First-principles data

Q: What does PBEsol give for the Pt_Ca defect in ilmenite-type calcium stannate (1 out of 6)?
A: The substitution energy is 8.23 eV.

Q: What does HSE06 give for a freestanding sheet of ordered SnS0.5Se1.5 (space group P2/m) (2L)?
A: The theoretical smallest direct gap is 1.671 eV.

Q: What does HSE06 give for Sr3Ga3Si2SbO14 (space group P321)?
A: The theoretical widest gap near the Fermi level is 5.515 eV and the theoretical gap between filled and empty levels is 5.515 eV.

Task: estimate the HSE06 result for the O_N defect (site 1 of 3) in ordered Zr0.125Ti0.875N (space group Cmmm) (1 out of 16) (remark: doubtful: it includes the strain energy of another functional's geometry).
Answer: substitution energy -1.58 eV

Q: What does SG4 give for a Sc3Ir2Zn(110) slab (space group P4/mmm) (d_slab = 6.7 Å)?
A: The theoretical band gap is 0.00 eV.

Q: What does PBEsol give for the (001) surface of MnPd10 (space group C2/m) (5.9 Å film)?
A: The net moment is 0.43 μB/atom.

Q: What does rev-vdW-DF2 give for the Au_Ge defect in GeClBr (space group Pmn2_1) (1 out of 8) (remark: doubtful)?
A: The net spin moment of the cell is 0.480 μB and the largest spin moment on one atom is 0.171 μB.

Q: What does r2SCAN+SOC give for a TaCu2Al(110) slab (space group P4mm) (d_slab = 4.0 Å)?
A: The surface energy is 1.95 J/m2.

Q: What does mBEEF give for an YScAuAg(110) slab (space group F-43m) (d_slab = 9.8 Å)?
A: The work function is 3.47 eV.

Task: estimate the PBEsol+DMFT result for Hf2Ta2V3C7 (space group R3m).
Answer: largest lasting moment of a d shell in the paramagnet 0.208 μB and largest instantaneous moment of a d shell 1.760 μB

Task: estimate the PBEsol result for the Pd_i⁰ defect in SrPd6In6 (space group C2/m) (cell size N_atoms = 26).
Answer: density of states within about 0.4 eV of the Fermi level 0.436 states/eV per atom

Task: estimate the r2SCAN result for SrAuZn2Ga (space group I4mm).
Answer: density of states within about 0.4 eV of the Fermi level 0.434 states/eV per atom

Task: estimate the PBEsol result for CoNi4Cu (space group P4/mmm).
Answer: energy of formation 0.01 eV/atom

Q: What does r2SCAN give for a BeZn3Se4(11-20) slab (space group R3m) (d_slab = 5.8 Å)?
A: The theoretical band gap is 2.45 eV.

Task: estimate the PBEsol result for ordered Ba2IrAl0.25Ga0.75 (space group R3m).
Answer: transverse speed of sound in a polycrystal 0.855 km/s and elastic Debye temperature 87.62 K

Task: estimate the SCAN+rVV10 result for the V_N⁰ defect in InGa4NAs4 (space group R3m) (40-atom cell, chemical potentials of the pure elements) (remark: doubtful: it includes the strain energy of another functional's geometry).
Answer: defect formation energy 1.19 eV

Task: estimate the LDA result for the Cd_Mg defect in MgNi4P2 (space group P4_2/mnm) (1 out of 4) (remark: doubtful: it includes the strain energy of another functional's geometry).
Answer: substitution energy 1.77 eV

Task: estimate the PET-OMAD-S (machine-learned potential) result for Li2Sr2AsP (space group Pmc21).
Answer: bulk modulus 41 GPa

Task: estimate the r2SCAN+rVV10 result for a freestanding sheet of Cr3CoTe8 (space group C2/m) (thickness 1 layer).
Answer: net moment 0.67 μB/atom

Task: estimate the r2SCAN result for LaYTaNbO8 (space group C2).
Answer: mean electron mass 3.14 m_e

Q: What does WC give for a CaPd4Bi2(100) slab (space group P4_2/mnm) (d_slab = 12.0 Å)?
A: The density of states within about 0.2 eV of the Fermi level is 0.619 states/eV per atom.

Q: What does HSE06 give for CaScZnGa (space group F-43m)?
A: The theoretical band gap is 0.00 eV.

Q: What does MACE-MPA-0 (machine-learned potential) give for Pt2Au3Ag2 (space group C2/m)?
A: The lowest optical phonon at the zone centre (negative if imaginary) is 50.08 cm⁻¹.

Task: estimate the r2SCAN result for Sc8C2N3 (space group C2/m).
Answer: lattice constant a 11.29 Å, lattice constant b 6.529 Å and lattice constant c 5.633 Å